First-principles data

interstitial Be in amorphous Ta75Si25, relaxed from the largest voids, mean over sites | r2SCAN (remark: a learned potential made the glass) | magnetic moment of Be at the saddle point of the lowest-barrier hop 0 μ_B | distance from Be to its nearest atom at the easiest hop's saddle 2.23 Å
interstitial Be in amorphous TiB2, relaxed from the largest voids, mean over sites | r2SCAN (remark: a learned potential made the glass) | Be magnetic moment at the energy minimum 0 μ_B | separation of the beryllium atom from its closest neighbor in the relaxed state 1.83 Å